| compound | symmetry | method | mean bond length at the Al site for 6-fold coordination [angstrom] |
|---|---|---|---|
| ScAlN2 | C2/m | GGA-PBE | 2.125 |